Calculated properties

According to PBEsol on rescaled r²SCAN geometries, S bound to the Zr vacancy in orthorhombic zirconium disilicide (space group Cmcm) (remark: not checked against measurements) has a log10 of the vacancy-to-host-atom ratio at which half of the sulfur is trapped at 100 °C of -31.9, a log10 of the vacancy-to-host-atom ratio at which half of the sulfur is trapped at 400 °C of -17.9 and a log10 of the vacancy-to-host-atom ratio at which half of the sulfur is trapped at 800 °C of -11.4.
At the HSE06 ΔSCF on r²SCAN+rVV10 geometries level, a surface Ga atom (bonded to 3 N, and to O of the adsorbate; 0.1 Å above the adsorbate-free surface's top heavy atom) beside reacted H2O (split into OH (on Ga) and H (on N)) on bare GaN(10-10) (coverage 1.01 per nm²) (remark: its lab check passed, but had no case like this; its calibration, in a metal, may not carry over; other products may be lower) shows a Ga 2p3/2 binding energy (referenced to the vacuum level of the adsorbate-free surface, calibrated to one measured line) of 1121.70 eV.
At the rev-vdW-DF2//r²SCAN+rVV10 level, the etch step Br2(g) → Br (on a further Si) + Br (on a further Si), with the surface's Si-Si parted, and Si-H formed (the first reaction of Br2 near the Si-Si back bond of (*Si)SiBr3; once the site has reacted with 2 HBr) on hydrogen-passivated Si(100)-2×1 surface with one hydrogen atom on each dimer atom (1.18 nm² surface cell) (remark: not checked against measurements) shows a pre-reaction adsorption energy (negative = favorable) of -0.41 eV and an energy of the product state with respect to the non-interacting reactants of -0.75 eV.
According to PBE0-D3(BJ)//ωB97X-D3(BJ), the product complex of the gas-phase ligand exchange GaF3 + SiH2I2 → GaF2I + SiH2FI (singlet) (remark: not checked against measurements) has a relative enthalpy ΔH at 298 K (isolated reactants taken as zero) of -153.6 kJ mol⁻¹.
According to ωB97M-V//ωB97X-D3(BJ), the gas-phase reaction SiH2I2 + CH3CH(CH3)OH → SiHI2OCH(CH3)2 + H2 has a κ_Eckart (highest TS, 100 °C) of 4.7, a κ_Eckart (highest TS, 200 °C) of 2.4, a κ_Eckart (highest TS, 300 °C) of 1.8 and a κ_Eckart (highest TS, 400 °C) of 1.5.
According to r²SCAN+rVV10, the band of the rock of CH2 bonded to C and Zn (mixed with the rock of CH3 bonded to C; one mode per cell) at the reacting site after the step O-H* + ZnEt2 → O-ZnEt* + C2H6 on a-InGaZnO4 surface at a coverage of 6.9 OH/nm² (cell area 1.2 nm²) (remark: such values missed their lab check in r2SCAN+rVV10; one small patch, and a learned potential made the glass; noisy force constants; the product may have lower forms) has a harmonic frequency of 635 cm⁻¹ and a harmonic frequency of the deuterated isotopologue (D replacing H) of 483 cm⁻¹.
According to HSE06 on r²SCAN geometries, an O atom (bonded to 2 Ga and 1 Zn; 2.89 Å from the defect) at an O vacancy (charge 0; the missing O was bonded to 2 Ga and 1 Zn; nearest metals Ga at 1.5 Å, Ga at 1.7 Å, Ga at 3.5 Å, Ga at 3.6 Å and Zn at 3.6 Å) in amorphous Ga-Zn oxide (Ga:Zn = 1:1) (remark: such values missed their lab check; a learned potential made the glass; includes a lasting rearrangement of the glass) has a ¹⁷O quadrupole coupling constant (C_Q) of 4.78 MHz.
At the DFT (PBEsol) level, 4-atom Re nucleus on a Mo(110) substrate (putative global minimum, unreacted with the surface) (remark: the same calculation in r2SCAN+rVV10 missed its lab check) shows an average adatom–adatom binding energy per atom of the cluster, isolated-adatom reference (positive = attractive) of 0.39 eV, a ΔE for detaching one adatom to infinite separation on the surface of 0.87 eV, a formation energy per atom with respect to bulk metal of 1.10 eV, a cohesive energy per atom of the adsorbed cluster, including its bonding to the surface, vs. free atoms (positive = bound) of 7.69 eV and a splitting energy into 2-atom + 2-atom adsorbed clusters of 1.23 eV.